Q: What does PBEsol on rescaled r2SCAN geometries give for a freestanding 0.71-nm-thick (111)-oriented thin film of Ag (Fm-3m, No. 225) (3 atomic layers, with 6.9 H atoms/nm² adsorbed in an ordered layer on the top face)?
A: The DOS(EF) normalised by the number of atoms in the conductor is 0.241 states/(eV atom).

Q: What does LAK on r2SCAN geometries give for the 4H polytype of SiC (P6₃mc) in which sulfur occupies 1.56% of the silicon sites (7.6×10²⁰ dopants per cm³) (periodic array of neutral dopants, site beside 4 C (hexagonal), at the undoped r2SCAN lattice, site symmetry m, no spin-orbit coupling) (remark: not checked against measurements; another form is close in energy, and other methods may prefer it)?
A: The calculated average energy of the dopant-induced band in the gap above Ev is 1.25 eV, the calculated minimum energy E_min of the impurity-derived gap states (vs. VBM) is 1.14 eV, the calculated upper edge of the dopant-induced band in the gap with respect to the valence-band maximum is 1.32 eV, the in-gap impurity band (IB) occupancy is 100 %, the percentage sulfur character of the dopant-induced band in the gap is 23 % and the total projected weight of the in-gap impurity states on S's neighbors is 41 %.

Q: What does PBEsol ΔSCF on r2SCAN+rVV10 geometries give for an N atom (bonded to 2 C and Si, and to Zr of the surface) of intact adsorbed SiH2(NEt2)2 on hydroxyl-covered monoclinic ZrO2(-111) with a bridging OH density of 4.5 × 10¹⁴ cm⁻² (coverage 0.75 per nm²) (remark: its lab check passed, but had no case like this; a bond of the surface opens)?
A: The BE(N 1s) relative to E_vac of the surface prior to adsorption (single-line experimental calibration) is 403.25 eV.

Q: What does BEEF-vdW on rev-vdW-DF2 geometries give for an ordered monolayer of the carboxylic acid C12H22O2 (R-COOH → RCOO* + ½ H2, R = undec-10-enyl) on pristine (111) facet of Al (remark: not checked against measurements; a thicker slab binds a little more weakly; a small difference, which magnifies errors)?
A: The incremental reaction energy per added molecule (3.63 → 4.15 nm⁻², negative if exothermic) is -2.5 eV and the incremental reaction energy per added molecule (4.15 → 4.84 nm⁻², negative if exothermic) is -1.9 eV.

Q: What does harmonic transition-state theory on r2SCAN+rVV10//rev-vdW-DF2 give for the reaction Rh(EtCp)(cod)* → Rh(EtCp)* + cod* on Rh(211) precovered with 1.1 (EtCp) per nm² (1.78 nm² cell, cod: 1,5-cyclooctadiene) (remark: the same calculation in rev-vdW-DF2 missed its lab check on clean surfaces' barriers; an adsorbate's ring lies on the surface, and has nearly left its metal; DFT didn't follow the whole path; the slab's lower magnetic state isn't used; may be too fast, as any rise to the separated fragments isn't counted)?
A: The log10 of the forward rate constant in s⁻¹ at 200 °C is 12.4, the log10 of the forward rate constant in s⁻¹ at 300 °C is 12.3 and the log10 of the forward rate constant in s⁻¹ at 400 °C is 12.2.

Task: estimate the r2SCAN+rVV10 result for Ca- and Ta-codoped o-ZrO2 (Pca2₁), Ca at 6.25% and Ta at 12.5% of the cation sublattice (stress-free, one quasi-random Zr26Ta4Ca2O64 cell, uniform polarization reversal through the tetragonal structure).
Answer: volume per cation site (TS) 34.09 Å^3 and calculated bandgap (at the transition state) 4.2 eV

Task: estimate the HISS result for a Ga-site vacancy close to the HfO2/GaN(0001) interface (1.6 Å into the GaN from interface 2, the N face, (000-1), of GaN against HfO2, at a site bonded to 4 N, Fermi level at the VBM of GaN, against α-Ga) (remark: one site in one model; the defect moves or rebonds away from this site; includes a wider rearrangement of the stack; not converged with the cell's size; a hybrid's energy for a metal is a doubtful reference; not checked against measurements).
Answer: formation energy for a defect charge of +4 -3.26 eV

Q: What does ωB97M-V/SMD//B3LYP-D4 give for the second transition state in the aqueous oxidation of the Si-P bond of SiH2(OH)-PH2 (a cluster model of phosphorus-doped silicon) by H2O2 with HF (3 further explicit waters, etchant at 1 mol/L, its parts already together, multistep oxidation; at this point: P-O forms, Si-P breaks, O-O breaks and 3 H transfers)?
A: The Wiberg bond order (WBO) of the silicon–phosphorus bond to the leaving group is 0.69, the central Si atomic charge (IAO) is 1.09 e and the leaving P atom charge (IAO) is -0.21 e.

Task: estimate the DD-PBE0 on HSE06 geometries result for N_O-v_In in GaInO4Zn (P2/m, No. 10) (Ga and Zn ordered in rows, charge -1, spin 1/2, on the In site with 6 O at a mean 2.19 Å and the O site with 1 Ga and 3 In at a mean 2.15 Å, about C1 symmetry, nucleus: In with 5 O at 2.03 to 2.18 Å, 3.34 Å from the atom with the most spin) (remark: this charge is never the stable one; the isotropic part lacks core polarization).
Answer: indium-115 isotropic HFC constant -6.19 MHz and ¹¹⁵In dipolar hyperfine coupling T (A∥ = A_iso + 2T) 1.13 MHz

Task: estimate the DFT (PBEsol) result for ZrAl3 (I4/mmm) (D023 structure, in tension along [100], other stresses relaxed).
Answer: tensile stress (true) at 1% extension 1.90 GPa, tensile stress (true) at 2.5% extension 4.66 GPa, tensile stress (true) at 5% extension 8.87 GPa, tensile stress (true) at 7.5% extension 12.5 GPa and tensile stress (true) at 10% extension 15.6 GPa

Task: estimate the BEEF-vdW on rev-vdW-DF2 geometries result for an ordered monolayer of the carboxylic acid C13H26O2 (R-COOH → RCOO* + H*, R = dodecyl, H* on a surface anion) on bare hexagonal La2O3(0001) (4.99 molecules per nm², 2 per cell) (remark: not checked against measurements; includes a rearrangement of the surface).
Answer: monolayer formation energy per molecule from the uncoated substrate and the vapor (negative values favorable) -1.43 eV

Task: estimate the r2SCAN meta-GGA result for the point defect Rh_Al in AlGa3P4 (P-43m, No. 215) (an ordered alloy) (remark: the spin is unsure; a lower state may be missing).
Answer: number of unpaired spins in charge state +1 1 and μ_Rh in the PAW sphere at defect charge state q = +1 0.36 Bohr magnetons